Calculated properties

At the DFT-PBEsol level, HfSnGe2O8 (P2/m) shows a bulk modulus of 217 GPa.
At the rVV10 level, Hf3S5Te (R3) shows a hole mass (harmonic mean over directions) of 0.415 m_e, a shear modulus (Hill average) of 21.70 GPa, a Young's modulus (Hill average) of 53.55 GPa, an elastic constant C11 of 119.7 GPa, an elastic constant C12 of 23.35 GPa and an elastic constant C13 of 9.27 GPa.